{"compound": "InSbF6", "space_group": "No. 12", "system": "strained +1.5% in shear between [100] and [010]", "method": "r²SCAN", "remark": "doubtful: the cells may differ in a second way, such as a distortion that only some of them made, so their differences needn't come from the stated change", "calculated lowest direct band-gap energy E_dir [eV]": 3.957}